DFT results

Calculations on V_Mg[0] in BiMg₂O₂(PO₄) (#63) (in the magnesium-rich limit) with r2SCAN yield a unrelaxed formation energy of 10.45 eV and a change of net moment of 0.0 μB.